BLYP predicts that Ag10ScMg (Imm2, orthorhombic) (remark: doubtful: it includes the strain energy of another functional's geometry) has an alloy formation enthalpy from the P-62m parent compounds ScAg5 and MgAg5 of 8.137 meV atom⁻¹.